PBE run on hexagonal CaZn₂Pd₃ (P6/mmm) (remark: doubtful: the cell and its end members may not have kept one structure) finished: excess enthalpy over a mechanical mixture of P6/mmm CaPd₅ and P6/mmm CaZn₅ = -313.0 meV/atom